{"formula": "amorphous InGaZnO4", "case": "O atom (bonded to 1 In and 2 Ga; 2.46 Å from the defect) at an O vacancy holding one H (charge -1; as H on metal; the missing O was bonded to 1 In, 1 Ga and 1 Zn; nearest metals In at 1.9 Å, Ga at 2.1 Å, Zn at 2.1 Å, Ga at 2.8 Å and Ga at 3.2 Å)", "xc": "DFT-r2SCAN", "remark": "such values missed their lab check; a learned potential made the glass; it may ionize in a larger cell; metals trap two of the electrons, and in HSE06 such forms are almost never as stable as charge +1", "¹⁷O NMR quadrupolar coupling parameter C_Q [MHz]": 6.69, "EFG asymmetry parameter η": 0.29}